DFT-r2SCAN gives the (101) surface of NaO3PbRb (space group Cmcm) a surface energy of 0.6 J/m².
DFT-r2SCAN gives the (100) surface of MnS2Sc2Se2 (space group Cm) a surface energy of 0.6 J/m².